Calculated properties

DFT (r2SCAN) gives neutral Ca on the Au site in Ca2Pd3Au (space group R-3m) (24-atom cell, chemical potentials of the pure elements) a formation energy of 1.47 eV.
DFT (PBEsol) gives neutral Ir on the In site in Ba3Ir4In4 (space group I-42m) (33-atom cell, chemical potentials of the pure elements) a formation energy of 1.03 eV.
hybrid DFT (HSE06) predicts that a neutral Lu self-interstitial in B-type Lu2O3 (Lu-rich case, periodic cell with 30 atoms) (remark: doubtful: it includes the strain energy of another functional's geometry) has a formation energy of 7.34 eV.
DFT (LDA) predicts that a neutral vacancy on the Ni sublattice in CsNiBr3 (space group P6_3/mmc) (30-atom cell, chemical potentials of the pure elements) (remark: doubtful: it includes the strain energy of another functional's geometry) has a formation energy of 1.09 eV.
DFT (PBEsol) predicts that a neutral Hf vacancy in HfTiSi2O8 (space group C222) (48-atom cell, from the pure elements) has a formation energy of 14.80 eV.
DFT (r2SCAN) gives a neutral Cu-on-Sn antisite (site 1 of 3) in Ca2AgCu3Sn4 (space group P-4m2) (30-atom cell, from the pure elements) (remark: doubtful) a formation energy of 0.65 eV.
DFT (PBEsol) predicts that a neutral vacancy on the Y sublattice (site 2 of 3) in Y4S3O4 (space group Amm2) (33-atom cell, chemical potentials of the pure elements) has a formation energy of 10.85 eV.
hybrid DFT (HSE06) predicts that a neutral Hf self-interstitial in Hf5MoSi4 (space group P4/m) (30-atom cell, chemical potentials of the pure elements) (remark: doubtful: it includes the strain energy of another functional's geometry) has a formation energy of 4.76 eV.
optB88-vdW predicts that a neutral interstitial H atom in La3IrAu (space group Cmcm) (30-atom cell, chemical potentials of the pure elements) (remark: doubtful: it includes the strain energy of another functional's geometry) has a formation energy of -0.91 eV.
rev-vdW-DF2 gives a neutral vacancy on the Rh sublattice (site 3 of 3) in RuRh2Ga3 (space group P-3m1) (36-atom cell, chemical potentials of the pure elements) (remark: doubtful: it includes the strain energy of another functional's geometry) a formation energy of 1.59 eV.
r2SCAN+D3(BJ)-ATM gives a neutral vacancy on the Zn sublattice (site 2 of 2) in Mg3Zn4O7 (space group Imm2) (28-atom cell, chemical potentials of the pure elements) (remark: doubtful: it includes the strain energy of another functional's geometry) a formation energy of 6.43 eV.
DFT (r2SCAN) predicts that neutral Pt on the Ge site (site 1 of 3) in Ti4Pt4Ge3Si (space group Cm) (36-atom cell, chemical potentials of the pure elements) has a formation energy of 2.41 eV.
r2SCAN+D3(BJ) gives a neutral vacancy on the vanadium sublattice in TiVSi4 (space group C2/m) (36-atom cell, chemical potentials of the pure elements) a formation energy of 1.72 eV.
r2SCAN+rVV10 predicts that a neutral Se vacancy (next to 3 Ti) in TiMo3Se2Te6 (space group P3m1) (36-atom cell, from the pure elements) (remark: doubtful: a reported test of magnetic order or of stability may not show what is said of it) has a formation energy of 1.31 eV.
rev-vdW-DF2 predicts that a neutral vacancy on the Pt sublattice (site 2 of 3) in Pt5PdTe12 (space group C2/m) (36-atom cell, chemical potentials of the pure elements) (remark: doubtful: it includes the strain energy of another functional's geometry) has a formation energy of 1.93 eV.
hybrid DFT (HSE06) predicts that a neutral vacancy on the Zr sublattice in Zr3NO (space group R-3) (30-atom cell, chemical potentials of the pure elements) (remark: doubtful: it includes the strain energy of another functional's geometry) has a formation energy of 3.39 eV.
DFT (r2SCAN) predicts that a neutral Ta vacancy (site 3 of 3) in Ta3TiV2C6 (space group P3m1) (48-atom cell, from the pure elements) has a formation energy of 3.98 eV.
hybrid DFT (HSE06) gives a neutral vacancy on the La sublattice (next to 1 As, 2 S and 3 Te) in La8AsTe4S3 (space group R-3m) (32-atom cell, chemical potentials of the pure elements) (remark: doubtful: it includes the strain energy of another functional's geometry) a formation energy of 2.70 eV.
DFT (r2SCAN) gives neutral Sr on the In site (6-fold site) in SrIn5 (space group F-43m) (In-rich case, periodic cell with 24 atoms) (remark: doubtful) a formation energy of 0.89 eV.
r2SCAN+D4 predicts that a neutral vacancy on the Se sublattice (next to 2 Cd and 2 Zn) in MgCdZn2Se4 (space group Pmm2) (32-atom cell, chemical potentials of the pure elements) has a formation energy of 3.25 eV.
DFT (PBEsol) predicts that a neutral vacancy on the Te sublattice (site 4 of 7) in ordered CdSe0.125Te0.875 (space group R3m) (48-atom cell, chemical potentials of the pure elements) has a formation energy of 2.47 eV.
DFT (r2SCAN) gives a neutral vacancy on the Te sublattice (site 3 of 4) in Cd5HgTe6 (space group R3) (24-atom cell, chemical potentials of the pure elements) a formation energy of 2.26 eV.
hybrid DFT (HSE06) gives a neutral vacancy on the Rh sublattice in Rh2PdSb (space group I4/mmm) (32-atom cell, chemical potentials of the pure elements) (remark: doubtful: it includes the strain energy of another functional's geometry) a formation energy of 0.40 eV.
DFT (PBEsol) gives a neutral vacancy on the S sublattice in Ag2Ti2HfS6 (space group P-31m) (33-atom cell, chemical potentials of the pure elements) a formation energy of 2.46 eV.